PBE0 gives C on O's site next to interstitial Li in monoclinic HfO2 in P21/c a binding energy (positive if they attract) (C_O(0) + Li_i(+1) → C_O–Li_i(+1)) of 0.48 eV, a binding energy (positive if they attract) (C_O(-1) + Li_i(+1) → C_O–Li_i(0)) of 0.70 eV and a binding energy (positive if they attract) (C_O(-2) + Li_i(+1) → C_O–Li_i(-1)) of 0.84 eV.
HSE06 gives a substitutional S impurity at the O site complexed with a Cu interstitial (S_O–Cu_i) in alpha-quartz SiO2 (remark: S_O–Cu_i(+2) is lower with its parts further apart; S_O(+2) may not be converged; the host may rearrange around S_O(+2)) a binding energy (positive if they attract) (Fermi level at the valence band's top) of -1.15 eV.
HSE06 gives a substitutional Fe impurity at the Ga site complexed with a substitutional S impurity at the O site (FeGa–SO) in β-Ga2O3 (remark: Fe_Ga–S_O(+4) may not be converged; S_O(+4) may not be converged; the host may rearrange around S_O(+4)) a binding energy (positive if they attract) (Fe_Ga(0) + S_O(+4) → Fe_Ga–S_O(+4)) of 0.06 eV.
r²SCAN gives a substitutional Zn impurity at the Ga site complexed with a H interstitial (Zn_Ga–H_i) in α-GaN a binding energy (positive if they attract) (Zn_Ga(-1) + H_i(+1) → Zn_Ga–H_i(0)) of 1.32 eV.
HSE06 gives a substitutional Sn impurity at the In site complexed with a F interstitial (Sn_In–F_i) in ZnGaInO4 in P2/m (ordered mixed crystal) (remark: Sn_In–F_i(0) is lower with its parts further apart; Sn_In–F_i can rearrange into a lower defect; F_i can rearrange into a lower defect) a binding energy (positive if they attract) (Fermi level at mid-gap) of 0.20 eV, a binding energy (positive if they attract) (Fermi level at the conduction band's bottom) of 0.20 eV and a binding energy (positive if they attract) (between neutral defects) of 2.28 eV.
HSE06 predicts that a substitutional C impurity at the O site complexed with a substitutional C impurity at the O site (CO–CO) in alpha-Al2O3 in R-3c (remark: C_O–C_O(-4) may not be converged; a level of C_O–C_O may be missing) has a binding energy (positive if they attract) (C_O(-2) + C_O(-2) → C_O–C_O(-4)) of -0.28 eV.
PBE0 gives Ga on Hf's site next to Mg on Hf's site in HfZrO4 in Pc (an ordered alloy) (remark: the host may rearrange around Ga_Hf–Mg_Hf(-1); the host may rearrange around Mg_Hf(0)) a binding energy (positive if they attract) (Ga_Hf(-1) + Mg_Hf(0) → Ga_Hf–Mg_Hf(-1)) of 0.67 eV.
PBE0 predicts that a substitutional Na impurity at the Ca site complexed with a Ca vacancy (NaCa–VCa) in fluorite CaF2 (remark: the host may rearrange around Na_Ca–v_Ca(0); the host may rearrange around v_Ca(0)) has a binding energy (positive if they attract) (Na_Ca(0) + v_Ca(0) → Na_Ca–v_Ca(0)) of 0.99 eV.